DFT results

Calculations on Zr8N7 (space group C2/m) with r²SCAN yield a surface formation energy of the most favourable termination of the easiest face at the N-rich extreme of 1.53 J/m^2 and a Φ (lowest-energy face, lowest-energy termination, N-rich limit) of 2.70 eV.
With the study of a defect in HSE06 (with r²SCAN's lattice and size correction), we obtain for vanadium incorporated on the Cd sublattice in CdIn2GeN4 (space group I-42m) a HSE06 depth of the defect's deepest level from the nearer band edge of 0.29 eV.
Calculations on ordered GaSe0.5S0.5 (space group P-3m1) with HSE06+D3 yield a volume per atom of 22.2 Å³/atom.
With r²SCAN+rVV10, we obtain for the (221) Cu2ZnGeTe3S surface (space group Cm) an E_surf of 0.53 J/m^2.
Calculations on zinc sulphate (space group F-43m) with HSE06 yield a calculated direct gap Eg^dir of 6.46 eV, a density ρ of 2.26 g/cc and a decomposition energy (negative if stable) of 61 meV per atom. When ZnSO4 (zinkosite, Pnma) is measured, the density is 3.883 g/cm³ (298 K).
With r²SCAN+rVV10, we obtain for Zr2Pd (space group I4/mcm) a density ρ of 8.01 g/cc, an E_coh of 5.94 eV atom⁻¹ and a N(EF) of 1.029 per eV per atom. When Zr2Pd (amorphous) is measured, the density is 7.84 g/cm³ (melt-spun metallic glass, nominal composition).
Calculations on the (010) Ag(AsF6)F surface (space group Pnma) with r²SCAN+rVV10 (remark: perhaps lowered by a distortion) yield an E_surf of 0.19 J/m^2.
With r²SCAN, we obtain for the (201) facet of Mg2O(SO4) (space group C2/m) an E_surf of 0.62 J/m^2.